Simulation summary

Calculations on trigonal HfV3Ga2C2 (hafnium vanadium gallium carbide) (P3m1) with r2SCAN yield an electronic density of states near the Fermi level (within about 0.2 eV) of 0.514 states/eV per atom.

With r2SCAN, we obtain for monoclinic intermetallic NbFe2Ni8 (C2/m) an electronic density of states near the Fermi level (within about 0.4 eV) of 0.830 states/eV per atom, a degree of spin polarisation around E_F of -41.60 % and a largest on-site spin moment of 3.151 μ_B.

With OFR2, we obtain for tetragonal HfFeBC (P4/nmm) (remark: not the ground state; doubtful: it includes the strain energy of another functional's geometry) a heat of formation of -0.6 eV per atom.

Calculations on Ta3Nb2WC6 (P3m1) with PBEsol yield a heat of formation of -0.5 eV per atom.